DFT results

Within DFT (LDA), lanthanum sesquioxide (La2O3) [No. 164] (-2.4% biaxial strain in the (10-10) plane) is found to have an energy relative to the unstrained cell of 8.712 meV/atom and a mean in-plane stress, positive in tension of -3.691 GPa.

Within DFT-r2SCAN, ordered Ga0.5Al0.5Bi [No. 156] (+3% biaxial strain in the (0001) plane) is found to have a density of states within about 0.2 eV of the Fermi level of 0.045 states/eV per atom.

Within rev-vdW-DF2, Sn2NbS6 [No. 164] is found to have a density of states within about 0.2 eV of the Fermi level of 0.275 states/eV per atom.

Within DFT-r2SCAN, Ni3CoFe2B6 [No. 38] is found to have a calculated band gap of 0.00 eV.

Within DFT-PBEsol, FeAsI [Pmn21] is found to have a formation energy of -0.12 eV per atom.

LaRu3Si2 [P6/mmm] (+2% biaxial strain in the (10-10) plane, other dimensions held) was studied in PBE+SOC, where its density of states within about 0.2 eV of the Fermi level equals 1.005 states/eV per atom.

NbTiCN [No. 123] (on the lattice of ZrNbCN) was studied in DFT-PBEsol, where its density of states within about 0.2 eV of the Fermi level equals 0.441 states/eV per atom and its mean Fermi velocity equals 6.507 10⁵ m/s.

Within DFT-PBEsol, In3Au3N2Sb2 [No. 99] (at 0.5 GPa) is found to have a lattice constant a of 4.298 Å, a lattice constant c of 10.81 Å, a density of 10.03 g/cm³, a mean distance to the nearest neighbour of 2.378 Å, a shortest distance from Sb to its first shell of neighbours of 3.028 Å and a longest distance from Sb to its first shell of neighbours of 3.794 Å.